Calculated properties

Task: estimate the PET-OMat-S (machine-learned potential) result for NiZr₂Si₂ (space group C2/m).
Answer: bulk modulus B 153 GPa

Task: estimate the PET-MAD-S 1.6 (machine-learned potential) result for ordered Ru₂Si₂.₂₅Ge₀.₇₅ (space group C2).
Answer: bulk modulus B 159 GPa

Task: estimate the PET-MAD-S 1.6 (machine-learned potential) result for Pb5CdS6 (space group P-3m1).
Answer: bulk modulus B 59 GPa

Task: estimate the SevenNet-l3i5 (machine-learned potential) result for Na6H2ClF3 (space group Cm).
Answer: bulk modulus B 29 GPa

Task: estimate the SevenNet-l3i5 (machine-learned potential) result for ordered LaP₀.₂₅As₀.₇₅ (space group Cmmm).
Answer: bulk modulus B 67 GPa

Task: estimate the PET-OMat-S (machine-learned potential) result for ordered PdGeSe₀.₂₅S₀.₇₅ (space group P1).
Answer: bulk modulus B 104 GPa

Task: estimate the DFT (PBEsol) result for Ag₆Au₂Sb (space group Immm).
Answer: bulk modulus B 117 GPa

Q: What does PET-OMAD-S (machine-learned potential) give for RuZr₅ (space group P4/mmm)?
A: The bulk modulus B is 99 GPa.

Q: What does MACE-MPA-0 (machine-learned potential) give for BaSbAsP (space group C2)?
A: The bulk modulus B is 31 GPa.

Task: estimate the DFT (PBEsol) result for ordered Sc₀.₅In₀.₃₇₅Al₀.₁₂₅N (space group R3m).
Answer: bulk modulus B 204 GPa

Task: estimate the DFT (r2SCAN) result for TiCu₂MgS₄ (space group I4̄).
Answer: bulk modulus B 77 GPa

Q: What does rVV10 give for TiHfZrTaSe8 (space group P2/m)?
A: The bulk modulus B is 38 GPa.